{"formula": "monoclinic In2CuPtMg2", "sg": "C2", "xc": "DFT (PBE)", "volume [Å³ per atom]": 19.4}
{"formula": "rhombohedral BeK4Sb2", "sg": "R-3m", "xc": "DD-RSH-CAM with spin-orbit coupling", "computed excess of the least direct gap over the band gap by DD-RSH-CAM [eV]": 0.00}
{"formula": "trigonal Pb2Tl2Si2O7", "sg": "P-3m1", "xc": "r2SCAN+rVV10", "computed least direct gap [eV]": 3.08}
{"formula": "SiS", "sg": "Pnma", "xc": "hybrid DFT (HSE06)", "computed band gap [eV]": 0.00}
{"formula": "trigonal AlEuLiF6", "sg": "P-31c", "xc": "DFT (r2SCAN)", "volume [Å³ per atom]": 12.8}
{"formula": "half-Heusler NiMnAs", "xc": "DFT (r2SCAN)", "shear modulus [GPa]": 50, "Young's modulus [GPa]": 132}
{"formula": "trigonal W2TlNaCs2O8", "sg": "P-3m1", "xc": "hybrid DFT (HSE06)", "formation energy [eV per atom]": -2.01}
{"formula": "monoclinic TcNdB2O8", "sg": "P21/c", "case": "spin-restricted", "xc": "r2SCAN+rVV10", "volume [Å³ per atom]": 13.8}
{"formula": "monoclinic CoMoO5P", "sg": "C2/c", "xc": "hybrid DFT (HSE06)", "magnetic moment [μB per atom]": 0.00}
{"formula": "dolomite-type BaSnB2O6", "xc": "r2SCANh", "volume [Å³ per atom]": 12.8}
{"formula": "rhombohedral MnMg4O5", "sg": "R-3m", "case": "u: 6.2, double counting: following, kelvin: 600", "xc": "PBEsol+DMFT at 600 K with U = 6.2 eV, paramagnetic", "paramagnet's gap by DMFT [eV]": 4.7, "paramagnet's largest lasting local moment along one axis by DMFT [μB]": 4.8, "largest instantaneous local moment along one axis by DMFT [μB]": 4.85}
{"formula": "Ag2Te4ICl", "sg": "C2", "xc": "r2SCAN+rVV10", "magnetic moment [μB per atom]": 0.00}
{"formula": "TaRu2B", "sg": "Fm-3m", "xc": "DFT (r2SCAN)", "bulk modulus [GPa]": 292}
{"formula": "monoclinic BeCuRh2Tb2", "sg": "C2/m", "xc": "DFT (r2SCAN)", "density [g/cm³]": 10.05, "energy above competing phases [meV/atom]": 65, "states at Fermi level [per eV per atom]": 0.51}
{"formula": "hexagonal Mn3N2", "sg": "P63/mmc", "xc": "DFT (r2SCAN)", "magnetic moment [μB per atom]": 0.00}
{"formula": "RbKAu2Te2", "sg": "Pmma", "xc": "DFT (r2SCAN)", "magnetic moment [μB per atom]": 0.00}
{"formula": "orthorhombic BeCN2", "sg": "Pbcm", "xc": "AFQMC on cohesion (against r2SCAN)", "correction by AFQMC to the cohesive energy [eV per atom]": -0.10}
{"formula": "orthorhombic Lu2CI2", "sg": "Ibam", "xc": "r2SCAN+rVV10", "density [g/cm³]": 6.76, "energy above competing phases [meV/atom]": 227, "cohesive energy [eV/atom]": 4.90}
{"formula": "V4Co2Ni3Si3", "sg": "Amm2", "xc": "DFT (r2SCAN)", "magnetic moment [μB per atom]": 0.05}
{"formula": "tetragonal Sc2Te", "sg": "P4/nmm", "xc": "DFT (PBE)", "volume [Å³ per atom]": 22.9}
{"formula": "MgFe2F7", "sg": "P-1", "case": "transition: Curie", "xc": "r2SCAN+U fit to orders, Monte Carlo", "Curie temperature by the fit to orders [K]": 108}
{"formula": "monoclinic Li5CN3", "sg": "Cm", "xc": "DFT (r2SCAN)", "volume [Å³ per atom]": 8.1}
{"formula": "LiCu2TaSe4", "sg": "P-42m", "xc": "vdW-DF-cx", "volume [Å³ per atom]": 24.2}
{"formula": "rhombohedral AlBi3O6", "sg": "R3", "xc": "hybrid DFT (HSE06)", "computed least direct gap [eV]": 3.25}
{"formula": "hexagonal AlTa3C2", "sg": "P63/mmc", "xc": "DFT (r2SCAN)", "spin polarisation of the current, negative for the minority spin [%]": 0.0}
{"formula": "orthorhombic MnYCsSe3", "sg": "Cmcm", "xc": "DFT (r2SCAN)", "volume [Å³ per atom]": 31.1}
{"formula": "tetragonal U2SrS4", "sg": "I-42d", "xc": "DFT (PBE)", "density [g/cm³]": 7.54, "energy above competing phases [meV/atom]": 108, "cohesive energy [eV/atom]": 5.34, "states at Fermi level [per eV per atom]": 0.98}
{"formula": "CaMn2O4", "sg": "Ama2", "xc": "r2SCAN+U+rVV10", "magnetic moment [μB per atom]": 0.00}
{"formula": "monoclinic Sr2AsCl", "sg": "P21/c", "xc": "DFT (r2SCAN)", "formation energy [eV per atom]": -1.91}
{"formula": "tetragonal PtMnTi", "sg": "P4/nmm", "case": "double counting: fixed, kelvin: 600", "xc": "PBEsol+DMFT at 600 K with a fixed double counting, paramagnetic", "paramagnet's gap by DMFT [eV]": 0.0, "paramagnet's largest lasting local moment along one axis by DMFT [μB]": 3.7, "largest instantaneous local moment along one axis by DMFT [μB]": 3.79}
{"formula": "γ-Ni2SiO4", "xc": "r2SCAN+U", "shear modulus [GPa]": 110, "Young's modulus [GPa]": 283, "lab value": "shear modulus 106 GPa (spinel, single crystal, 298 K)"}
{"formula": "tetragonal Sn2Cu2ZrMg", "sg": "I-42d", "xc": "DFT (PBE)", "magnetic moment [μB per atom]": 0.00}